Calculated properties

reaction MoO(acac)2(OH)* + H* → MoO(acac)2* + H2O* on Mo(110), acac: acetylacetonate by rev-vdW-DF2 (remark: this method missed its lab check; only an estimate, as no saddle converged) -> activation energy relative to the separately adsorbed reactants 1.34 eV
HCOOH + O → HCOO + OH reaction with all species adsorbed on Ru(0001) by optB88-vdW//rev-vdW-DF2 (remark: the same calculation in rev-vdW-DF2 missed its lab check) -> activation energy relative to the separately adsorbed reactants 0.44 eV
the reaction CCHCHC* + O* → CCHCC* + OH* on W(110) by RPBE//rev-vdW-DF2 -> activation energy relative to the separately adsorbed reactants 2.44 eV
reaction Rh(EtCp)(cod)* + H* → Rh(cod)* + EtCpH* on Rh(211), EtCpH: 1-ethylcyclopentadiene, cod: 1,5-cyclooctadiene by RPBE//rev-vdW-DF2 (remark: the barrier may be far too high, as the path may not begin at the reactant's lowest pose; only an estimate, as no saddle converged) -> activation energy relative to the separately adsorbed reactants 1.16 eV
the reaction NH2* + O* → NH* + OH* on Al/Ir-terminated IrAl(110) by rev-vdW-DF2 (remark: this method missed its lab check) -> activation energy relative to the separately adsorbed reactants 0.99 eV
reaction TiNBr2* + H* → TiNBr* + HBr* on the N/Ti-terminated TiN(100) surface by r2SCAN+rVV10//rev-vdW-DF2 (remark: the same calculation in rev-vdW-DF2 missed its lab check; freeing the products takes more than this barrier; only an estimate, as no saddle converged; a reactant or product has no intact minimum) -> activation energy relative to the separately adsorbed reactants 2.42 eV
reaction Ir(Me-amd)(CO)2* + H* → Ir(CO)2* + HMe-amd* on Ir(111), HMe-amd: N,N'-dimethylacetamidine, Me-amd: N,N'-dimethylacetamidinate by r2SCAN+rVV10//rev-vdW-DF2 (remark: the same calculation in rev-vdW-DF2 missed its lab check; DFT didn't follow the whole path) -> activation energy relative to the separately adsorbed reactants 1.11 eV
*Al(CH3)3 + *TaCl5 → *Al(CH3)3Cl + *TaCl4 on Al-terminated Al3Ta(110) by optB88-vdW//rev-vdW-DF2 (remark: the same calculation in rev-vdW-DF2 missed its lab check; further bonds break past the saddle) -> activation energy relative to the separately adsorbed reactants 0.51 eV
the reaction TiF4* + H* → TiF3* + HF* on Al-terminated Al3Ti(110) by r2SCAN+rVV10//rev-vdW-DF2 (remark: the same calculation in rev-vdW-DF2 missed its lab check; may include the slab's own magnetism; the saddle is only one stage's, and another may be higher; DFT didn't follow the whole path) -> activation energy relative to the separately adsorbed reactants 2.38 eV
reaction Ta(N(CH3)2)3(NH)* + H* → Ta(N(CH3)2)2(NH)* + HN(CH3)2* on N-terminated ε-TaN(10-11) by RPBE//rev-vdW-DF2 (remark: the saddle is only one stage's, and another may be higher; a much lower path may exist; DFT didn't follow the whole path) -> activation energy relative to the separately adsorbed reactants 2.02 eV
step ScCl3(ad) + Al(ad) → ScCl2(ad) + AlCl(ad) on the Al/Sc termination of Al3Sc(111) by optB88-vdW//rev-vdW-DF2 (remark: the same calculation in rev-vdW-DF2 missed its lab check) -> activation energy relative to the separately adsorbed reactants 0.96 eV
reaction TiBr2* + H* → TiBr* + HBr* on Si-terminated C54-TiSi2(111) by rev-vdW-DF2 (remark: this method missed its lab check) -> activation energy relative to the separately adsorbed reactants 1.42 eV